Computed values

rhombohedral V3IrNi3Si5 [R3m] by PBEsol => atomic volume 13.8 Å³/atom
orthorhombic RuPtAl2 [Fmm2] by PET-MAD-S 1.6 (machine-learned potential) => formation energy -0.98 eV per atom
rhombohedral BaSc2FeO6 [R-3], [0001], [1-100] shear strain component = +1.5% by PBEsol => nearest-neighbor distance averaged over all atoms 1.995 Å, distance from oxygen to the closest atom in its first coordination shell 1.874 Å, largest O–ligand distance in the first coordination shell 2.205 Å
PdAgSn6 [R-3] by PET-OMat-S (machine-learned potential) => lowest q = 0 optical phonon frequency ν_opt (minus sign if imaginary) 42.37 cm^-1